Computed values

monoclinic thallium protactinium sulfide Tl<sub>4</sub>PaS<sub>4</sub> (C2/m, monoclinic)
functional: r²SCAN+rVV10
calculated minimum direct band gap: 0.41 eV
calculated band-gap energy (incl. SOC): 0.16 eV

Na3NbF7 (Cm)
functional: HSE06
calculated minimum direct band gap: 2.28 eV

NaTlNiF6 (P-31c)
functional: HSE06
calculated minimum direct band gap: 3.87 eV
calculated band-gap energy (incl. SOC): 3.75 eV

C18H20N2NiO4 (P-1)
functional: HSE06
calculated minimum direct band gap: 3.28 eV
calculated band-gap energy (incl. SOC): 3.25 eV

Cs4V2O3(SO4)4 (P-1)
functional: HSE06
calculated minimum direct band gap: 3.40 eV
calculated band-gap energy (incl. SOC): 3.40 eV

orthorhombic La<sub>2</sub>O<sub>2</sub>(CO<sub>3</sub>) (Cmcm, orthorhombic)
functional: HSE06
calculated minimum direct band gap: 5.46 eV
calculated band-gap energy (incl. SOC): 5.46 eV

tetragonal ordered Cs<sub>0.5</sub>Na<sub>0.5</sub>SH (I4/m, tetragonal)
functional: r2SCAN
calculated minimum direct band gap: 3.97 eV

tetragonal LaPaN<sub>2</sub>Te (I4mm, tetragonal)
functional: HSE06
calculated minimum direct band gap: 2.04 eV
calculated band-gap energy (incl. SOC): 1.74 eV
calculated min. direct gap (incl. SOC): 1.74 eV

tetragonal rubidium strontium uranium sulfide Rb<sub>2</sub>SrU<sub>2</sub>S<sub>7</sub> (I4/mmm, tetragonal)
functional: HSE06
calculated minimum direct band gap: 1.97 eV

rhombohedral lanthanum rhodium oxide La<sub>6</sub>RhO<sub>12</sub> (R-3, rhombohedral)
functional: HSE06
calculated minimum direct band gap: 1.48 eV

orthorhombic rubidium copper phosphide Rb<sub>2</sub>CuP (Cmcm, orthorhombic)
functional: HSE06
calculated minimum direct band gap: 1.88 eV
calculated band-gap energy (incl. SOC): 1.88 eV

hexagonal LuHCl<sub>2</sub> (P6<sub>3</sub>/mmc, hexagonal)
functional: HSE06
calculated minimum direct band gap: 5.39 eV
calculated band-gap energy (incl. SOC): 5.36 eV

triclinic copper nickel tantalum oxide Cu<sub>2</sub>NiTaO<sub>6</sub> (P1, triclinic)
functional: HSE06
calculated minimum direct band gap: 1.77 eV
calculated band-gap energy (incl. SOC): 1.70 eV

monoclinic potassium cerium chromium oxide K<sub>3</sub>CeCr<sub>2</sub>O<sub>8</sub> (Cm, monoclinic)
functional: HSE06
calculated minimum direct band gap: 1.74 eV

monoclinic RhI<sub>2</sub>Br (C2/m, monoclinic)
functional: HSE06
calculated minimum direct band gap: 2.13 eV
calculated band-gap energy (incl. SOC): 1.72 eV
calculated min. direct gap (incl. SOC): 2.02 eV

rhombohedral magnesium silicide Mg<sub>9</sub>Si<sub>5</sub> (R-3c, rhombohedral)
functional: HSE06
calculated minimum direct band gap: 0.62 eV
calculated band-gap energy (incl. SOC): 0.46 eV